First-principles data

formula	case	functional	remark	result
aminated monoclinic HfO2(001), with 3.8 bridging NH2 and 3.8 bridging OH per nm²	etch step *Hf + *OH + HF(g) + H2O(g) → *Hf-F + H2O(g) + H2O(g) (HF turning OH into H2O, with H2O as the proton's relay), 1.06 nm² cell	rev-vdW-DF2//r²SCAN+rVV10	not checked against measurements; the surface is metastable, as it has a lower form	pre-reaction coadsorption energy of both molecules, negative when bound -1.03 eV
gas-phase dissociative ionization e⁻ + iPrCp → C8H10 (SMILES CC(C)C1=CC=C[C]1) + H⁺ + 2 e⁻	parent molecule: isopropylcyclopentadienyl radical	ωB97M-V//ωB97X-D3(BJ)	not checked against measurements	thermochemical onset at 0 K 18.34 eV
β-Si3N4(0001) with Cl and NH coverages of 6.0 and 6.0 nm⁻²	etch step (*N)2(*NH)SiCl + HCl(g) → (*N)2SiCl2···*NH2 (HCl adding across the Si-N back bond (to *NH)), 1.50 nm² cell	HSE06-D3(BJ)//r²SCAN+rVV10 with a ωB97M-V cluster correction	not checked against measurements	energy of adsorption before reaction (negative = favourable) -0.16 eV; E_rxn (product minus isolated reactants) 1.80 eV
vacancy-compensated Ga-doped Pca2₁ Hf0.5Zr0.5O2, Ga on 6.25% of cation sites and vacancies on 1.56% of O sites	clamped to the polar phase's (001) plane at +2% biaxial strain, in its own lowest orientation, one quasi-random Hf15Zr15Ga2O63 cell	r²SCAN+rVV10	-	effective coordination number of oxygen 3.2; average bond length of O 2.126 Å
the aqueous cleavage of the Si-N bond of Si(NHSiH3)2(NH2)-NHSiH3 (a cluster model of silicon nitride) by water (helped by H3PO4)	3 further explicit waters, etchant at 1 mol/L, associative path	ωB97M-V/C-PCM//B3LYP-D4	this method missed its lab check; the change with temperature is unreliable; probably overstates the barrier, as another protonated group would leave first; another path, with a much lower barrier, may be taken instead; ωB97M-V's Si-N barriers are far below those from measured etch rates	common logarithm of the transition-state theory (TST) rate per bond per second in 1 molar etchant at 80 °C 4.6; common logarithm of the transition-state theory (TST) rate per bond per second in 1 molar etchant at 160 °C 3.9
tetragonal polymorph of Hf0.5Zr0.5O2 (P42/nmc) with titanium replacing 6.25% of the host cations	clamped to the polar phase's (111) plane at 0% biaxial strain, in its own lowest orientation, one quasi-random Hf15Zr15Ti2O64 cell	r²SCAN+rVV10	the tetragonal cell is distorted, and is tetragonal only on average	effective coordination number of titanium 4.5; average bond length of Ti 1.901 Å; effective coordination number of hafnium 6.3; average bond length of Hf 2.119 Å; effective coordination number of zirconium 6.7; average bond length of Zr 2.151 Å
non-polar orthorhombic HfO2 (space group Pbcn) doped with 6.25 cat.% Fe and charge-balanced by oxygen vacancies on 1.56% of oxygen sites	stress-free, one quasi-random Hf30Fe2O63 cell	r²SCAN+rVV10	not checked against measurements	energy difference from the polar Pca2_1 phase, E − E(Pca2_1) 65.9 meV per formula unit
gas-phase reaction MoCl4(thf)2 + SiH4 → MoHCl3(thf)2 + SiH3Cl	thf: tetrahydrofuran	PBE0-D3(BJ)	-	magnitude of the imaginary frequency at the transition state 134 cm-1; TS Si-H bond distance (cleaving bond) 1.748 Å; TS Mo-Cl bond distance (cleaving bond) 2.560 Å; interatomic distance between molybdenum and hydrogen in the transition state, for the bond that forms 1.737 Å; interatomic distance between chlorine and silicon in the transition state, for the bond that forms 2.256 Å